Calculated properties

Te diffusion along the Σ11 [1-10] symmetric tilt boundary with a (113) boundary plane in fcc Rh was studied in RPBE (remark: the same calculation in r2SCAN missed its lab check), where its solute segregation energy from the preferred site in bulk rhodium (negative for binding) equals -0.45 eV.
the reaction Hf(N(CH3)2)Cp(NH)* → Hf(N(CH3)2)CpN* + H* on Hf/N-terminated HfN(100) was studied in RPBE//rev-vdW-DF2 (remark: this method puts whole depositions too far uphill), where its reaction energy with each species adsorbed separately equals 0.30 eV.
Si substituting for Cu at the coincidence interface of Al-terminated θ-CuAl2(001) with Ti(0001) (one solute atom per 1.08 nm², matched at 3:15 surface cells, rotated by 15°, Ti strained by 0.1% and -3.6%) was studied in r2SCAN (remark: not checked against measurements; an idealized interface, with no sites tried inside the Ti; the partner has distorted; the host has moments that may be an artifact; the interface was relaxed in a higher electronic state; the solute relaxes over 1 Å off that site), where its minimum segregation energy over all sites, relative to a substitutional site in bulk CuAl₂ (negative if bound) equals -1.21 eV.
A Cl atom (bonded to W) of intact adsorbed WOCl4 on clean (110)-oriented NiAl surface (coverage 1.08 per nm²) was studied in r2SCAN ΔSCF on r2SCAN+rVV10 geometries (remark: not checked against measurements; partly dissociated, with a bond stretched by over 18%; a charge-transfer final state, so the main line may lie higher), where its ΔBE(Cl 2p3/2) vs. Cl bonded to W in WOCl₄(g) (adsorbate-free surface work function Φ added) equals -3.40 eV and its electronic relaxation part of the work-function-corrected chlorine 2p3/2 XPS shift vs. Cl attached to W in WOCl₄ vapour (Φ of the adsorbate-free surface added) equals -2.17 eV.
Within r2SCAN + Landauer transport, the Mn-doped Σ5 (001) twist grain boundary of fcc Cu (substituting for Cu, 1.56 solute atoms per nm²) (remark: this method missed its lab check on pure metals' clean boundaries; what a magnetic solute adds depends strongly on the functional; may not be converged) is found to have a specific resistance, ↑ spin channel only of 0.319 fΩ m² and a specific resistance for spin-down electrons of 0.469 fΩ m².
Mo(NH₃)I₂* dissociation to MoI₂* + NH₃* on β-Mo₂N(001) (Mo/N termination) was studied in harmonic transition-state theory on RPBE//rev-vdW-DF2 (remark: the barrier may be far too high, as the path may not begin at the reactant's lowest pose), where its 200 °C forward rate constant, log10(k/s⁻¹) equals 6.7, its 300 °C forward rate constant, log10(k/s⁻¹) equals 7.9 and its 400 °C forward rate constant, log10(k/s⁻¹) equals 8.7.
The etch step (*Ge)2(*GeH)Ge(OH) + HF(g) → (*Ge)(*GeH)GeF(OH) + *GeH (HF breaking the Ge-Ge back bond) on (2×1) Ge(100) with one hydrogen atom chemisorbed on each atom of the surface dimers (1.28 nm² cell) was studied in transition-state theory on rev-vdW-DF2//r2SCAN+rVV10 (remark: r2SCAN+rVV10 missed its lab check on barriers), where its log₁₀ of the barrier-crossing rate (s⁻¹ per free site) from the gas phase at 25 °C and 1 Torr equals -14.9, its log₁₀ of the barrier-crossing rate (s⁻¹ per free site) from the gas phase at 250 °C and 1 Torr equals -7.5, its log₁₀ of the barrier-crossing rate (s⁻¹ per free site) from the gas phase at 600 °C and 1 Torr equals -3.5, its log₁₀[k(25 °C)/s⁻¹] for reaction from the adsorbed complex equals -14.8, its log₁₀[k(250 °C)/s⁻¹] for reaction from the adsorbed complex equals -3.2 and its log₁₀[k(600 °C)/s⁻¹] for reaction from the adsorbed complex equals 3.1.
Within HSE06 + transition-state theory with a kT/h prefactor, an intact Ge-O bond near the GeO₂/Ge interface on the (001) face (1.4 Å into the amorphous GeO2 from interface 1, total charge 0, reaction: Ge-O + H2 → Ge-H + H-O) (remark: one path at one site in one model; may include a change elsewhere in the stack; not checked against measurements) is found to have a log10 of the forward rate constant (s⁻¹) from the ZPE-corrected barrier at 125 °C of -6.6, a log10 of the forward rate constant (s⁻¹) from the ZPE-corrected barrier at 400 °C of 1.6, a decadic logarithm of the ZPVE-corrected rate constant of the reverse reaction in s⁻¹ at 125 °C of -8.0 and a decadic logarithm of the ZPVE-corrected rate constant of the reverse reaction in s⁻¹ at 400 °C of 0.8.
The ligand transfer O* + COCl2 → O-COCl* + Cl*, which hands Cl to a top Al atom (originally bonded to 3 O) on clean surface of amorphous Al₂O₃ (1.11 nm² cell) was studied in HSE06-D3(BJ)//r2SCAN+rVV10 (remark: not checked against measurements; one patch of a glass that a learned potential made), where its ΔE_ads before reaction (negative if bound) equals -1.65 eV and its E_rxn at the lowest-energy site found, separated reactants → product equals -3.02 eV.
Within r2SCAN with HSE06 band edges + a polaron self-interaction correction, the point defect Y_Mg in normal spinel MgAl₂O₄ (remark: such peaks were too low in GaN; this method missed its lab check on levels) is found to have a peak photon energy emitted if hole capture by the 0 charge state is radiative of 5.82 eV.
Within r2SCAN+rVV10, the band of the bend of OH bonded to Hf and Si (mixed with the Si-O stretch of OH bonded to Si; one mode per cell) at the reacting site after the step O-Hf(OMe)3* → O-HfH(OMe)2* + H2C=O (earlier: Hf(OMe)4 monomer binds at O-H and loses OMe as MeOH) on α-cristobalite SiO₂(101) with a single-silanol density of 4.9 nm⁻² (1.6 nm² cell) (remark: such values missed their lab check in r2SCAN+rVV10; the product may have lower forms) is found to have an ω_harm of 986 cm⁻¹.
A Ga atom (bonded to 4 O at 1.78 to 1.87 Å) in amorphous Ga-Zn oxide (Ga:Zn = 5:1) (defect-free, quenched sample 5) was studied in r2SCAN with semicore states (remark: such values missed their lab check; a learned potential made the glass; the sign means little, as η is near 1), where its ⁷¹Ga NMR quadrupolar coupling parameter C_Q equals -16.8 MHz.
Li diffusion via vacancies in Zr (P6₃/mmc) (on Zr's site, paired with a vacancy of Zr) was studied in optB86b-vdW on r2SCAN geometries (remark: not checked against measurements), where its barrier to migration parallel to the (001) plane equals 0.53 eV, its upper bound on the barrier to 3D long-range migration, Em equals 0.68 eV, its maximum saddle-point energy of the dopant-moving jumps, with the lowest dopant–vacancy pair as zero equals 0.53 eV and its impurity–vacancy binding energy (positive if attractive) equals 0.05 eV.
Within rev-vdW-DF2, Ni(CO)₂(ads) on Ni₂Al₃(10-11) with Al termination is found to have a shortest Ni-Al distance (adsorbate Ni, surface Al) of 2.40 Å, a d(Ni–C) in the adsorbate of 1.77 Å and a d(C–O) in the adsorbate of 1.16 Å.
Within RPBE at r2SCAN's lattice, N on O's site next to interstitial H in cubic Y2O3 (Ia-3) (charge 0, C1 symmetry, local vibrational mode: the highest of 3, mainly a stretch of N-H) is found to have a harmonic vibrational wavenumber of 3213 cm⁻¹.
An ordered monolayer of the phosphonic acid C11H25O3P (R-PO(OH)2 → RPO3H* + ½ H2, R = undecyl) on Au(111) (clean surface) (4.58 molecules per nm², 1 per cell) was studied in BEEF-vdW on rev-vdW-DF2 geometries (remark: this kind of calculation missed its lab check; such changes were mostly too negative; without the herringbone reconstruction), where its Φ_coated − Φ_uncoated equals -0.87 eV.
Within HSE06 + one-dimensional multiphonon theory, Na on Zn's site next to a vacancy of O in wurtzite ZnO (P63mc) (net spin 1 μB at charge 0 and 0 μB at charge -1) (remark: one charge is never the lowest (negative U); other routes probably dominate; such values missed their lab check badly, and real capture can be far faster) is found to have a direct nonradiative multiphonon hole capture cross section at T = 300 K, initial charge state -1 of 1.1e-17 cm², a direct nonradiative multiphonon hole capture cross section at T = 150 K, initial charge state -1 of 2.3e-18 cm², a direct nonradiative multiphonon hole capture cross section at T = 450 K, initial charge state -1 of 3.7e-17 cm², a direct multiphonon rate coefficient for hole capture at T = 300 K into the defect with initial charge q = -1 of 9.7e-11 cm³/s and an apparent activation energy Eσ for hole capture at charge -1, from the cross-section near 300 K of 0.07 eV.
Within r2SCAN + T-matrix and Boltzmann transport, the point defect Feᵢ in alpha-GaN (charge +2, 4 unpaired electrons, no free-carrier scattering, 1e20 defects/cm³, 300 K, relaxation-time approximation) (remark: this method missed its lab check on dopants that give free carriers; the defect's scattering is probably a little low; leaves out scattering by the defect's spin or reorientation) is found to have a phonon frequency at 50% cumulative lattice thermal conductivity of 1.7 THz and a phonon mean free path Λ corresponding to a normalized cumulative thermal conductivity of 50% of 1100 nm.
Within r2SCAN, an O atom (bonded to 2 In and 1 Ga; 2.96 Å from the defect) at an O vacancy (charge +2; the missing O was bonded to 3 Ga; nearest metals Ga at 2.1 Å, Ga at 2.5 Å, Ga at 2.8 Å, Ga at 3.1 Å and Ga at 3.2 Å) in non-crystalline In-Ga oxide of metal composition In:Ga = 1:5 (remark: such values missed their lab check; a learned potential made the glass; the sign means little, as η is near 1) is found to have a ¹⁷O quadrupolar coupling constant C_Q of -4.54 MHz and an asymmetry parameter of the nuclear quadrupole interaction of 1.
Within r2SCAN+rVV10, a gain peak (mostly the rock of CH3 bonded to N; the higher in wavenumber of 2 such) in the infrared difference spectrum (after less before, reacting groups only, field normal to the surface, 20 cm-1 line width) of the step Hf(NMe2)4 → Hf(NMe2)3* + NMe2* on bare Ir(111) (1.0 nm² cell) (remark: not checked against measurements; the product may have lower forms) is found to have a per-cell gain in infrared absorption intensity, given as that of one equally tall line of 10 km/mol.
the AlCl₃ adsorbate on Ni(111) was studied in r2SCAN+rVV10//rev-vdW-DF2 (remark: the same calculation in rev-vdW-DF2 missed its lab check; some starts fell apart, so it may be short-lived), where its chemisorption or physisorption energy (negative if bound) equals -2.25 eV and its E_f [reference phases: Al(s), HCl(g), H₂(g)] equals -5.37 eV.
an excess Rh atom in non-crystalline Ge₂As₃Se₅ (charge +3, mean over cells' lowest sites) was studied in r2SCAN (remark: this method missed its lab check; a learned potential made the glass; the guest binds to a flaw of the glass in some cells), where its nearest-neighbor distance of Rh equals 2.46 Å.
An In atom (bonded to 6 O at 2.09 to 2.32 Å) in amorphous indium gallium zinc oxide with an atomic ratio of In:Ga:Zn = 2:3:1 (defect-free, quenched sample 3) was studied in LAK on r2SCAN geometries (remark: such values missed their lab check, which had only other elements; a learned potential made the glass), where its C_Q (e²qQ/h) of ¹¹⁵In equals 185 MHz.
Within r2SCAN+rVV10//rev-vdW-DF2, the reaction NiCp(NO)* → Ni(cyclo[CCHCHCHCH])(NO)* + H* on Ni-terminated δ-Ni2Si(100) (axes b < a < c) precovered with 13.4 Si per nm² (1.05 nm² cell) (remark: the same calculation in rev-vdW-DF2 missed its lab check on clean surfaces' barriers; the surface itself rearranges; it binds differently on the clean surface) is found to have a TS energy shift, covered minus clean surface, gas-referenced of 0.83 eV.